Computed values

| compound | symmetry | functional | result |
|---|---|---|---|
| TlCaFe2Br8 | P1 | r²SCAN+U+rVV10 | conduction-band effective mass at 3° from the a axis 33 m_e; me* at 3° from the (010) plane normal 46 m_e |
| MnP2S8 | P-1 | r²SCAN+rVV10 | effective mass mn* for electrons 2° away from [1−1−1] 3.9 m_e; effective electron mass m*e (∥ [110]) 8.2 m_e; effective mass mn* for electrons 12° away from [1−11] 36 m_e |
| Tl2VCl6 (thallium vanadium chloride) | I4/mmm | r²SCAN+U+rVV10 | electron eff. mass (ab plane) 2.4 m_e; electron effective mass along c 2.1 m_e |
| Cs8Au3I4 (cesium gold iodide) | C2/m | r²SCAN+rVV10 | electron effective mass along the b axis 0.61 m_e; conduction-band effective mass at 7° from the c axis 1.7 m_e; CB effective mass me* at 7° from the a* direction 3.3 m_e |
| nickel gallium sulfide | C2 | DFT (r2SCAN) | CB effective mass me* at 2° from the a* direction 1.9 m_e; conduction-band effective mass at 2° from the c axis 2.6 m_e; electron effective mass along the b axis 6.8 m_e |
| Rb6CrF12 (rubidium chromium fluoride) | P-1 | DFT (r2SCAN) | CB effective mass me* at 10° from the a* direction 32 m_e |
| KF5 (potassium fluoride) | P-1 | DFT (r2SCAN) | effective mass mn* for electrons 22° away from [11−1] 1.4 m_e; conduction-band effective mass at 9° to the b direction 20 m_e |
| Ca6ON2F3 | C2/m | DFT (r2SCAN) | effective mass of electrons at an angle of 12° to the normal of the ab plane 0.75 m_e; conduction-band effective mass at 12° from the a axis 1.4 m_e; electron effective mass along the b axis 1.7 m_e |
| RbCl2F8 | C2/m | DFT (r2SCAN) | electron m* (∥ a) 39 m_e; electron effective mass along the b axis 43 m_e |
| K3BiF7 (potassium bismuth fluoride) | Cm | DFT (r2SCAN) | conduction-band effective mass at 8° from the a axis 16 m_e; effective mass of electrons at an angle of 8° to the normal of the ab plane 30 m_e |
| V3TeBr4Cl3 | P1 | r²SCAN+U+rVV10 | me* at 15° from the (010) plane normal 10 m_e; conduction-band effective mass at 7° from the a axis 20 m_e; effective mass of electrons at an angle of 15° to the normal of the ab plane 22 m_e |
| Co(O2)F2 | P2/c | r²SCAN+U+rVV10 | electron effective mass along the b axis 14 m_e |